L12 NdPt3 was studied in DFT (r2SCAN), where its ε′(633 nm) equals 24 and its imaginary part of the relative permittivity at 633 nm equals 20.